| crystal | space group | functional | remark | result |
|---|---|---|---|---|
| CuGeAsSe | Pmn21, orthorhombic | HSE06 | - | magnetization M 0.00 Bohr magnetons per atom |
| Sc2MoO6 | P42/mnm | PBE0, of the electrons alone, at long wavelengths | - | Δn 0.089; RI 2.229 |
| anticotunnite sodium sulphide | - | rev-vdW-DF2 | with a line 90% as strong at 204 cm⁻¹ | position of the strongest Raman peak 95.6 cm⁻¹ |
| Hf2Pd3Zn | P4mm, tetragonal | the RPA on formation and cohesion (on r²SCAN's orbitals) | - | formation energy E_f at the RPA level -0.73 eV atom⁻¹; RPA atomization energy per atom 4.82 eV atom⁻¹ |